## alpha-aluminium oxide (R-3c), nearest-neighbor V(Al)–Hf(Al) pair, lowest-energy configuration for each charge state
DD-r2SCAN results
remark: the supercell may bias an open shell's anisotropy; not checked against measurements
linear strain dependence of the formation energy under in-plane biaxial tension on (001), defect charge -1, Fermi level pinned at the valence band edge: -318 meV/%
lowest slope of formation energy vs. tensile strain among defect orientations, uniaxial stress along [100], charge -1, Fermi level at the valence band maximum: -148 meV/%
max ∂E_form/∂ε for [100] uniaxial stress, tension positive, maximum taken over orientations, charge state q = -1, ε_F = VBM: -48 meV/%

## baddeleyite-type hafnium dioxide, nearest-neighbor W(Hf)–Al(Hf) pair, lowest-energy configuration for each charge state
DD-r2SCAN results
remark: the supercell may bias an open shell's anisotropy; not checked against measurements
linear strain dependence of the formation energy under in-plane biaxial tension on (001), defect charge -1, Fermi level pinned at the valence band edge: 201 meV/%
dE_f/dε (uniaxial stress ∥ [100], tensile ε > 0, q = -1, E_F = E_VBM): -11 meV/%

## cubic Y2O3 (Ia-3), vanadium (V, which isn't a vacancy) on Y's site, in its lowest form at each charge
HSE06 results
remark: the supercell may bias an open shell's anisotropy; not checked against measurements
minimum dE_f/dε over defect orientations for biaxial tensile strain in the (001) plane, q = +1, E_F at the VBM: 113 meV/%
max. slope of formation energy vs. (001) biaxial tensile strain across orientational variants of the defect, q = +1, E_F = VBM: 150 meV/%
lowest slope of formation energy vs. tensile strain among defect orientations, uniaxial stress along [110], charge +1, Fermi level at the valence band maximum: 44 meV/%
max ∂E_form/∂ε for [110] uniaxial stress, tension positive, maximum taken over orientations, charge state q = +1, ε_F = VBM: 60 meV/%

## m-zirconium oxide, nearest-neighbor Sr(Zr)–Nb(Zr) pair, lowest-energy configuration for each charge state
HSE06 results
remark: the supercell may bias an open shell's anisotropy; not checked against measurements
linear strain dependence of the formation energy under in-plane biaxial tension on (001), defect charge -2, Fermi level pinned at the valence band edge: -291 meV/%
dE_f/dε (uniaxial stress ∥ [100], tensile ε > 0, q = -2, E_F = E_VBM): -134 meV/%

## α-quartz silicon dioxide, nearest-neighbor S(O)–C(Si) pair, lowest-energy configuration for each charge state
DD-r2SCAN results
remark: the supercell may bias an open shell's anisotropy; not checked against measurements
linear strain dependence of the formation energy under in-plane biaxial tension on (001), defect charge +1, Fermi level pinned at the valence band edge: 3 meV/%
lowest slope of formation energy vs. tensile strain among defect orientations, uniaxial stress along [100], charge +1, Fermi level at the valence band maximum: -54 meV/%
max ∂E_form/∂ε for [100] uniaxial stress, tension positive, maximum taken over orientations, charge state q = +1, ε_F = VBM: 61 meV/%

## β-Ga2O3 (C2/m), Fe on Ga's site next to interstitial H, in its lowest form at each charge
DD-r2SCAN results
remark: the supercell may bias an open shell's anisotropy; not checked against measurements
slope of the defect formation energy versus biaxial strain in the (001) plane (tensile positive) for charge state 0: -143 meV/%
∂E_form/∂ε for [100] uniaxial loading with free lateral relaxation, tensile strain positive, charge 0: -47 meV/%